Calculated properties

Crystal & Space group & Case & Theory & Remark & Average electron effective mass [m_0] \\
\hline
Mg$_8$S$_4$Se$_3$Te & P3m1 & +2.25% biaxial strain parallel to (0001), zero out-of-plane strain & DFT-PBE & - & 0.22 \\
Sr$_2$HgB$_2$O$_6$ & R$\bar{3}$m & -3% equibiaxial strain in (0001) & DFT-PBE & - & 0.36 \\
Sr2Cl2BrI & R3m & +2.4% biaxial strain in the (0001) plane & DFT-PBE & - & 0.35 \\
ZnSnBr6 & - & sheet, +4% biaxial strain in its plane & DFT-PBEsol & - & 1.01 \\
α-GaPO4 & P3121 & +3.6% biaxial strain in the (0001) plane & DFT (LDA) & - & 0.50 \\
CaPbZrTiO6 & Pm & +3% biaxial strain in the (010) plane, other dimensions held & DFT-PBEsol & doubtful & 1.11 \\
rubidium palladium nickel sulfide (Rb$_4$Pd$_3$Ni$_3$S$_8$) & C2 & +2% equibiaxial strain in (001) & r2SCAN+rVV10 & - & 1.12 \\
aluminum zirconium niobium oxide (AlZr$_2$NbO$_8$) & I$\bar{4}$ & - & DFT-PBEsol & - & 1.34 \\
RbGeBrI$_2$ & Cm & +3.6% [001] uniaxial strain & PBE+D3(BJ) & - & 0.29 \\
magnesium indium hafnium oxide (MgIn$_2$HfO$_6$) & P$\bar{3}$m1 & +0.75% [11$\bar{2}$0] uniaxial strain & DFT-PBEsol & - & 0.30 \\
indium gallium sulfide (InGaS$_2$) & P$\bar{6}$m2 & - & PBE+rVV10L & - & 0.16 \\
HfSi$_2$C$_3$ & P6$_3$mc & - & DFT-PBEsol & - & 0.66 \\
titanium tungsten oxide (TiWO$_5$) & Pm & - & DFT-PBE & doubtful & 0.79 \\
scandium yttrium aluminum oxide (ScY$_2$AlO$_6$) & R3 & - & DFT-PBEsol & doubtful & 1.61 \\
scandium gallium aluminum nitride (ScGa$_2$AlN$_4$) & P3m1 & +1.2% equibiaxial strain in (0001) & DFT-PBE & - & 0.22 \\
GeSi$_5$N$_8$ & I$\bar{4}$ & +1% equibiaxial strain in (110) & DFT-PBE & - & 0.66 \\